DFT results

Within HSE12, the (110) surface plane of monoclinic Bi2Ge2O7 (C2/m) (17.0 Å film) is found to have an EA of 3.41 eV. The (10-10) surface of CoO (P63mc) (14.9 Å film) was studied in DFT (r2SCAN) (remark: not the ground state), where its magnetic moment per atom equals 1.43 μ_B/atom. The (100) surface plane of tetragonal actinium oxybromide (P4/nmm) (4.3 Å film) was studied in hybrid DFT (HSE06), where its γ_surf equals 0.40 J/m². Within DFT (r2SCAN), N_O (site 4 of 4) in monoclinic GdBiO3 (Cm) (8.33% N) is found to have a total spin moment per cell of 29 μB and a maximum atom-resolved spin moment of 6.912 μB.